Calculated properties

- Mn3Pt5 (P4/mmm): r2SCAN (remark: not the ground state) average volume per atom 15.0 Å³/atom
- Fe<sub>3</sub>MnSi<sub>4</sub> (R3, No. 146), -1.6% (0001) biaxial strain: PBEsol D(E) averaged from about 0.2 eV below to about 0.2 eV above E<sub>F</sub> 0.778 states/eV per atom, spin polarisation in the vicinity of the Fermi level -18.86 %, avg. in-plane stress (+ = tension) -8.636 GPa
- CdLi<sub>2</sub>SiS<sub>4</sub> (I-42m, No. 121): PET-MAD-S 1.6 (machine-learned potential) average volume per atom 20.5 Å³/atom
- TaAlPb<sub>2</sub>O<sub>6</sub> (P4/mmm, No. 123), P4/mmm ordered phase, 33% dissimilar pairs: HSE06 calculated energy band gap 2.56 eV
- NiTi<sub>7</sub> (Im-3m, No. 229): r2SCAN D(E) averaged from about 0.2 eV below to about 0.2 eV above E<sub>F</sub> 1.895 states/eV per atom, G<sub>Hill</sub> 32.34 GPa, aggregate Young's modulus Y (VRH) 89.07 GPa, elastic modulus C<sub>11</sub> 145.1 GPa, elastic modulus C<sub>12</sub> 108.5 GPa, elastic modulus C<sub>44</sub> 47.41 GPa
- TaGaPb<sub>4</sub>O<sub>8</sub> (Cmmm, No. 65), at 2 GPa: r2SCAN average volume per atom 14.2 Å³/atom
- Cs2N2F (C2/m): PBEsol D(E) averaged from about 0.2 eV below to about 0.2 eV above E<sub>F</sub> 0.478 states/eV per atom
- AgK<sub>5</sub>O<sub>2</sub>Se (P4/mmm, No. 123), -2% uniaxial deformation along [001]: PET-OMat-S+D3(BJ) (machine-learned potential) total energy per atom referenced to zero strain 2.129 meV per atom, uniaxial stress (tension positive) -1.232 GPa
- Lu<sub>4</sub>AgLi<sub>3</sub>Se<sub>8</sub> (P-3m1, No. 164): PBEsol effective mass of electrons 0.40 m_0
- Na<sub>3</sub>Cl<sub>2</sub>Br (P-3m1, No. 164): PBEsol calculated min. direct gap 4.170 eV
- ZnSrGe<sub>2</sub>O<sub>6</sub> (R-3, No. 148): MACE-MPA-0 (machine-learned potential) G<sub>Hill</sub> 47.01 GPa, aggregate Young's modulus Y (VRH) 122.9 GPa, elastic modulus C<sub>11</sub> 239.5 GPa, elastic modulus C<sub>12</sub> 97.74 GPa, elastic modulus C<sub>13</sub> 36.02 GPa, elastic modulus C<sub>33</sub> 170.4 GPa
- InRh<sub>2</sub>Nb<sub>2</sub>Sb (I-42d, No. 122): PET-OMAD-S (machine-learned potential) compression modulus 154 GPa